First-principles data

With r2SCAN+rVV10, we obtain for the band of the antisymmetric Ru-C stretch of CH bonded to two C and Ru (one mode per cell) at the reacting site before the step O-Ru(EtCp)* + N2H4 → O-Ru(NHNH2)* + EtCpH (earlier: Ru(EtCp)(dmpd) binds at O-H and loses dmpd as Hdmpd; dmpd = 2,4-dimethylpentadienyl) on (101) surface of α-cristobalite SiO2 with 4.9 Q³ silanols/nm² (lateral cell size 1.6 nm²) a mean length of the stretching bonds of 2.087 Å and a Cartesian force constant between the bond's two atoms (along the bond) of 9.8 eV/Å².